{"compound": "SiOCH model surface of methylated a-SiO2 (2.8 Si-CH3/nm², 1.4 OH/nm²)", "system": "RuO4 adsorbed on a full inhibitor layer of butyltrihydroxysilane (bound by Si(nBu)(OH)3 → SiC4H11O3* + H*; 2.8 per nm²), less one molecule per cell,, 1.45 nm² supercell", "method": "transition-state theory on HSE06-D3(BJ)//r2SCAN+rVV10", "remark": "not checked against measurements; one patch of a glass that a learned potential made; the slab may have a lower form; with estimated vibrations", "Arrhenius activation energy of molecular desorption (250 °C) [eV]": 0.71, "log10 of the rate constant of molecular desorption in s⁻¹ (150 °C)": 6.9, "log10 of the rate constant of molecular desorption in s⁻¹ (250 °C)": 8.6, "log10 of the rate constant of molecular desorption in s⁻¹ (350 °C)": 9.7}